At the QSGW level, TaO2H (R3m) shows a calculated direct gap Eg,dir of 5.816 eV.

According to DFT (PBEsol), Al4CuPtRh2 (C222, orthorhombic) has an E_f of -0.85 eV per atom.

At the DFT (LDA) level, Sn6S5Se (P-3m1) shows a lowest optical-branch frequency at the BZ center (negative for an imaginary mode) of 18.12 cm-1.

At the HSEsol level, AgBaGa (P4/nmm, tetragonal) shows a D(E) averaged from about 0.2 eV below to about 0.2 eV above EF of 0.522 states/eV per atom.

At the DFT (r2SCAN) level, Pt3Rh (Pm-3m, cubic) shows a lowest optical-branch frequency at the BZ center (negative for an imaginary mode) of 126.2 cm-1, a λe-ph of 0.585 and an electron mean free path at room temperature of 4.507 nm.

According to DFT (PBEsol), AgMoPt (I4mm, tetragonal) has a C13 of 158.6 GPa, a C33 of 287.6 GPa, a C44 of 100.8 GPa, a direction-averaged Drude plasma frequency of 5.573 eV, an in-plane Drude plasma frequency of 5.992 eV and a direction-averaged ρλ of 9.840 10⁻¹⁶ Ω m².

According to hybrid DFT (HSE06), HgMgSe5Zn3 (R3m, rhombohedral) has a calculated bandgap of 1.32 eV.

At the optB88-vdW level, FeIn3 (P42/mnm, tetragonal) shows a calculated direct gap Eg,dir of 0.421 eV.

At the rVV10 level, SSeSn2Te2 (R3m, rhombohedral) shows a volume of 29.0 Å3/atom.

According to DFT (PBEsol), Hg4SSe3 (P-4m2) has a polycrystalline shear modulus in the Voigt-Reuss-Hill approximation of 14.47 GPa, an aggregate Young's modulus Y (VRH) of 39.83 GPa, a C11 of 78.82 GPa, a C12 of 33.49 GPa, a C13 of 48.21 GPa and a C33 of 63.26 GPa.

At the PET-OMAD-S (machine-learned potential) level, In5P4Sb (I-4m2, tetragonal) (remark: without LO-TO splitting) shows a maximum zone-center phonon frequency (no LO-TO splitting) of 314 cm-1.

According to DFT (r2SCAN), In2SbTe (P4/mmm, tetragonal) has a lowest optical-branch frequency at the BZ center (negative for an imaginary mode) of 29.88 cm-1.

According to DFT (PBEsol), CdZn3W4O16 (P2) has an E_f of -1.96 eV per atom.

At the EV93 level, BeZn3S2TeSe (Amm2) shows a mean high-frequency relative permittivity of 6.119 and a zero-frequency electronic refractive index (directional average) of 2.474.

According to DFT (r2SCAN), Cu2Al2SeSTe2 (C2) (+1.5% uniaxial strain along [010]) has an a of 12.62 Å, a length of lattice vector b of 5.849 Å, a cell length c of 5.729 Å, a density ρ of 4.811 g/cm³, a mean nearest-neighbour distance of 2.394 Å and a smallest first-neighbour distance of tellurium of 2.568 Å.

According to DFT (r2SCAN), Ca6FNPbSn (F-43m, cubic) has a directional harmonic mean hole mass ⟨1/mh*⟩⁻¹ of 0.095 m0, a largest normal-mode wavenumber at the simulation cell's Brillouin-zone center of 429.5 cm-1 and a mixing energy relative to Ca6Pb2NF and Ca6Sn2NF in the Fm-3m structure of 0.193 meV atom⁻¹.